DFT results

At the vdW-DF-cx level, Mg4CaSrO6 [C2, No. 5] (remark: doubtful: it includes the strain energy of another functional's geometry) shows an energy of mixing from SrCa5O6 and SrMg5O6 in the C2/m structure of 37.37 meV/atom.